Nb2B3 (space group No. 63)
functional: r²SCAN
(1/ρ)(dρ/dT) at 300 K: 0.46 % per K
77 K resistivity: 0.83 μΩ-cm
resistivity of a 8 nm nanowire along the most favorable of the three axes at 300 K: 19 μΩ-cm
current-weighted electron mean free path at 300 K: 9.8 nm
τ_Drude (300 K): 13 fs
Wiedemann–Franz electronic thermal conductivity at 300 K: 62 W/(m·K)

Zr10Ga6N (space group P-31m)
functional: r²SCAN
(1/ρ)(dρ/dT) at 300 K: 0.36 % per K
77 K resistivity: 31 μΩ-cm
resistivity of a 8 nm nanowire along the most favorable of the three axes at 300 K: 110 μΩ-cm
current-weighted electron mean free path at 300 K: 1.4 nm
τ_Drude (300 K): 4.6 fs
Wiedemann–Franz electronic thermal conductivity at 300 K: 4.2 W/(m·K)

Ca2Pt2Ga (space group C2/c)
functional: r²SCAN
(1/ρ)(dρ/dT) at 300 K: 0.35 % per K
77 K resistivity: 7.3 μΩ-cm
resistivity of a 8 nm nanowire along the most favorable of the three axes at 300 K: 56 μΩ-cm
current-weighted electron mean free path at 300 K: 14 nm
τ_Drude (300 K): 19 fs
Wiedemann–Franz electronic thermal conductivity at 300 K: 18 W/(m·K)

TbGa3 (space group No. 194)
functional: r²SCAN
(1/ρ)(dρ/dT) at 300 K: 0.35 % per K
77 K resistivity: 3.4 μΩ-cm
resistivity of a 8 nm nanowire along the most favorable of the three axes at 300 K: 17 μΩ-cm
current-weighted electron mean free path at 300 K: 11 nm
τ_Drude (300 K): 12 fs
Wiedemann–Franz electronic thermal conductivity at 300 K: 37 W/(m·K)

V3CP (space group No. 63)
functional: r²SCAN
(1/ρ)(dρ/dT) at 300 K: 0.42 % per K
77 K resistivity: 4.7 μΩ-cm
resistivity of a 8 nm nanowire along the most favorable of the three axes at 300 K: 42 μΩ-cm
current-weighted electron mean free path at 300 K: 2.3 nm
τ_Drude (300 K): 6.9 fs
Wiedemann–Franz electronic thermal conductivity at 300 K: 14 W/(m·K)

PtAg3 (space group Pm-3m)
functional: r²SCAN
(1/ρ)(dρ/dT) at 300 K: 0.35 % per K
77 K resistivity: 0.49 μΩ-cm
resistivity of a 8 nm nanowire along the most favorable of the three axes at 300 K: 17 μΩ-cm
current-weighted electron mean free path at 300 K: 43 nm
τ_Drude (300 K): 37 fs
Wiedemann–Franz electronic thermal conductivity at 300 K: 280 W/(m·K)

MoSi2-type Hf2Cu
functional: PBEsol with spin–orbit coupling
(1/ρ)(dρ/dT) at 300 K: 0.35 % per K
77 K resistivity: 5.6 μΩ-cm
resistivity of a 8 nm nanowire along the most favorable of the three axes at 300 K: 43 μΩ-cm
current-weighted electron mean free path at 300 K: 7.4 nm
τ_Drude (300 K): 14 fs
Wiedemann–Franz electronic thermal conductivity at 300 K: 25 W/(m·K)

YNiAl4Ge2 (space group No. 166)
functional: r²SCAN
(1/ρ)(dρ/dT) at 300 K: 0.40 % per K
77 K resistivity: 1.4 μΩ-cm
resistivity of a 8 nm nanowire along the most favorable of the three axes at 300 K: 35 μΩ-cm
current-weighted electron mean free path at 300 K: 24 nm
τ_Drude (300 K): 27 fs
Wiedemann–Franz electronic thermal conductivity at 300 K: 48 W/(m·K)

fluorite-type cobalt disilicide
functional: r²SCAN
(1/ρ)(dρ/dT) at 300 K: 0.42 % per K
77 K resistivity: 0.74 μΩ-cm
resistivity of a 8 nm nanowire along the most favorable of the three axes at 300 K: 19 μΩ-cm
current-weighted electron mean free path at 300 K: 11 nm
τ_Drude (300 K): 13 fs
Wiedemann–Franz electronic thermal conductivity at 300 K: 81 W/(m·K)

L12 Cu3Ag (space group No. 221)
functional: r²SCAN
(1/ρ)(dρ/dT) at 300 K: 0.36 % per K
77 K resistivity: 0.43 μΩ-cm
resistivity of a 8 nm nanowire along the most favorable of the three axes at 300 K: 12 μΩ-cm
current-weighted electron mean free path at 300 K: 32 nm
τ_Drude (300 K): 27 fs
Wiedemann–Franz electronic thermal conductivity at 300 K: 290 W/(m·K)

YNiAl4 (space group No. 63)
functional: r²SCAN
(1/ρ)(dρ/dT) at 300 K: 0.38 % per K
77 K resistivity: 2.2 μΩ-cm
resistivity of a 8 nm nanowire along the most favorable of the three axes at 300 K: 24 μΩ-cm
current-weighted electron mean free path at 300 K: 9.8 nm
τ_Drude (300 K): 14 fs
Wiedemann–Franz electronic thermal conductivity at 300 K: 41 W/(m·K)

Y3PdZn3Si2 (space group No. 189)
functional: r²SCAN
(1/ρ)(dρ/dT) at 300 K: 0.36 % per K
77 K resistivity: 11 μΩ-cm
resistivity of a 8 nm nanowire along the most favorable of the three axes at 300 K: 75 μΩ-cm
current-weighted electron mean free path at 300 K: 4.3 nm
τ_Drude (300 K): 9.1 fs
Wiedemann–Franz electronic thermal conductivity at 300 K: 11 W/(m·K)